{"formula": "single Na atom on Se-deficient freestanding monolayer 1H-WSe₂, two neighbouring Se atoms removed from the top surface", "case": "at its adsorption site for approach from above", "xc": "r²SCAN+rVV10", "minimum Na–Se distance [Å]": 3.19}